{"compound": "Ti3CN2", "space_group": "Fmmm, orthorhombic", "method": "LDA (VWN)", "density of states within about 0.4 eV of the Fermi level [states/eV per atom]": 0.343}
{"compound": "CuAu-I ordered In0.5Ga0.5As", "space_group": "P-4m2, tetragonal", "system": "under biaxial strain of +1.6% in the (001) plane, other dimensions fixed", "method": "r²SCAN", "remark": "without LO-TO splitting", "top optical phonon [cm⁻¹]": 239}
{"compound": "LiScNb2O6", "space_group": "P4/mmm, tetragonal", "method": "AM05", "density of states within about 0.2 eV of the Fermi level [states/eV per atom]": 0.527}
{"compound": "hexagonal gadolinium oxide", "space_group": "P-3m1, trigonal", "method": "GGA-PBEsol", "shear modulus (Hill average) [GPa]": 49.49, "Young's modulus (Hill average) [GPa]": 133.3, "elastic constant C11 [GPa]": 246.1, "elastic constant C12 [GPa]": 144.2, "elastic constant C13 [GPa]": 99.39, "elastic constant C33 [GPa]": 170.0, "measured": "Gd2O3 (monoclinic, C2/m): shear modulus 58 GPa (polycrystal, 293 K, zero porosity, read from graph); Gd2O3 (phase not stated): Young's modulus 124 GPa (ceramic, containing about 2% Tb, sintered at 1500 C)"}
{"compound": "Sc3SbSe3Te3", "space_group": "Pm, monoclinic", "method": "PBE+D3(BJ)", "hole mass (harmonic mean over directions) [m_e]": 0.333}
{"compound": "cubic perovskite calcium zirconate", "method": "GW (G₀W₀@PBE)", "theoretical band gap [eV]": 4.92}
{"compound": "AuCuAs", "space_group": "P4/nmm, tetragonal", "method": "PET-OMat-S (machine-learned potential)", "remark": "without LO-TO splitting", "top optical phonon [cm⁻¹]": 221}
{"compound": "ordered Ba0.5Sr0.5ZrO3", "space_group": "P4/mmm, tetragonal", "system": "+1% (001) biaxial strain", "method": "PET-MAD-S 1.6 (machine-learned potential)", "energy relative to the unstrained cell [meV/atom]": 3.159, "mean in-plane stress, positive in tension [GPa]": 3.413}
{"compound": "NbMo2S3Se3", "space_group": "P3m1, trigonal", "system": "+1.5% (0001) biaxial strain", "method": "r²SCAN+D3(BJ)", "strain normal to the (0001) plane [%]": -0.660}
{"compound": "HfSiO4 (hafnium silicate)", "space_group": "P-3m1, trigonal", "method": "GGA-PBE", "density [g/cm³]": 3.294, "mean distance to the nearest neighbour [Å]": 1.750, "lattice constant a [Å]": 5.556, "lattice constant c [Å]": 10.21, "mean distance from the Hf site to its 4 nearest neighbours [Å]": 1.919, "measured": "HfSiO4 (hafnon, zircon type, I41/amd): density 7 g/cm³"}
{"compound": "VMoN2", "space_group": "P4/mmm, tetragonal", "system": "under an applied pressure of 6 GPa", "method": "LDA", "density of states within about 0.2 eV of the Fermi level [states/eV per atom]": 0.786}
{"compound": "orthorhombic palladium monosilicide", "method": "revPBE", "density of states within about 0.2 eV of the Fermi level [states/eV per atom]": 0.240}